Calculated properties

1. low-density a-InGaZnO<sub>4</sub> model with ρ = 4.75 g·cm⁻³, O atom (bonded to 1 In and 2 Ga at 1.81 to 2.15 Å), defect-free, quenched sample 1: LAK on r2SCAN geometries (remark: such values missed their lab check; a learned potential made the glass) NQCC C_Q for ¹⁷O 4.35 MHz
2. Si<sub>0.5</sub>Ge<sub>0.5</sub>(100)-(2×1):H surface (one H on each dimer atom) with 13.1 O per nm² then adsorbed, reaction 1/2 O2(g) → O(surface), 1.23 nm² cell: r2SCAN+rVV10 (remark: this method missed its lab check on metals; a rebuilt layer, which a real surface needn't reach; one random arrangement of the alloy) mean reaction energy between zero coverage and this coverage -3.87 eV, mean reaction energy between 6.5 nm⁻² and this coverage -3.89 eV
3. Ge dangling bond (backed by two Ge and one O) with B in place of the Ge near the interface of Al2O3 on Ge(001), 0.8 Å into the Ge from interface 1, the upper (001) face of Ge against Al2O3: HSE06 hybrid DFT (remark: one site in one model; the defect moves or rebonds away from this site) total spin moment in charge state -1 1 μ_B, distance from the B atom to its nearest bonded neighbor, O, in the -1 charge state 1.281 Å, partial charge of the boron atom from intrinsic atomic orbitals, charge state -1 0.09 e, Hirshfeld spin population of the most spin-polarized atom, Ge, charge state -1 0.43 μ_B
4. wurtzite GaN (P6<sub>3</sub>mc), V<sub>Ga</sub> defect, charge 0, spin 3/2, about C3v symmetry, nucleus: Ga with 4 N at 1.94 to 1.96 Å, 4.93 Å from the atom with the most spin: DD-PBE0 on HSE06 geometries (remark: the isotropic part lacks core polarization) isotropic hyperfine parameter a(⁶⁹Ga) -2.81 MHz, b(⁶⁹Ga) (axial hf term, A∥ = a + 2b) -0.05 MHz